Crystal & Symmetry & Case & Theory & Result \\
\hline
Sm(IO3)3·2H2O & P-1 & (010) surface, ending in half a plane of O over half a plane of H, O, 2 H, half a plane of O and IO & r2SCAN+rVV10 & outward relaxation of surface O atoms relative to the slab center 0.14 Å \\
intermetallic Ta7Mo(010) surface & C2/m & terminated by Ta7Mo over Ta7Mo & r²SCAN & outward relaxation of surface Ta atoms relative to the slab center -0.10 Å; outward relaxation of surface Mo atoms relative to the slab center -0.16 Å \\
mercury cadmium oxide HgCd2O3 & Imm2 & (110) face, terminated by half a layer of Hg over O & r²SCAN & outward relaxation of surface Hg atoms relative to the slab center -1.13 Å \\
intermetallic NbRh(001) surface & P4/mmm & terminated by half a layer of Rh over Nb & r²SCAN & outward relaxation of surface Rh atoms relative to the slab center -0.20 Å \\
intermetallic Ca4IrGa(110) surface & C2/c & terminated by CaGa over Ca & r²SCAN & outward relaxation of surface Ca atoms relative to the slab center -0.06 Å; outward relaxation of surface Ga atoms relative to the slab center -0.35 Å \\
yttrium aluminum carbide Y5Al3C4 & P4/mbm & (110) face, terminated by half a layer of Al over Al & r²SCAN & outward relaxation of surface Al atoms relative to the slab center 0.03 Å \\
CSb2Sc4(103) surface & I4/mmm & terminated by half a layer of Sc over Sc and Sb & r²SCAN & outward relaxation of surface Sc atoms relative to the slab center -0.14 Å \\
calcium vanadium oxide CaV3O8 & C2/m & (101) face, terminated by O over O and 2 O & r2SCAN+U & outward relaxation of surface O atoms relative to the slab center -0.41 Å \\
intermetallic Ca3Zn(010) surface & Cmcm & terminated by Ca over 2 Ca & r²SCAN & outward relaxation of surface Ca atoms relative to the slab center -0.13 Å \\
Sr3In2Ge & Cmcm & (001) surface, ending in In over Sr & r²SCAN & outward relaxation of surface In atoms relative to the slab center -0.14 Å \\
magnesium zinc cobalt fluoride MgZnCoF6 & P-31c & (10-10) face, terminated by ZnCoF4 over Mg2F4 & r2SCAN+U & outward relaxation of surface F atoms relative to the slab center 0.05 Å; outward relaxation of surface Zn atoms relative to the slab center -0.15 Å; outward relaxation of surface Co atoms relative to the slab center -0.10 Å \\
O2Si(21-30) surface & P6322 & terminated by O over Si2O, O and O & r²SCAN & outward relaxation of surface O atoms relative to the slab center -0.83 Å \\
Ag4P2S7(001) surface & C2/c & terminated by Ag over S & r²SCAN & outward relaxation of surface Ag atoms relative to the slab center -1.03 Å \\
ordered In0.5Al0.5Bi(101) surface & I-42d & terminated by half a layer of Bi over In & r2SCAN+rVV10 & outward relaxation of surface Bi atoms relative to the slab center -0.28 Å \\
silver copper manganese selenide AgCu2MnSe4 & I-42m & (110) face, terminated by half a layer of Cu over Se & r²SCAN & outward relaxation of surface Cu atoms relative to the slab center -1.82 Å \\
chromium hydride CrH2 & I4/mmm & (100) face, terminated by half a layer of CrH2 over CrH2 & r²SCAN & outward relaxation of surface Cr atoms relative to the slab center -0.25 Å; outward relaxation of surface H atoms relative to the slab center -0.01 Å \\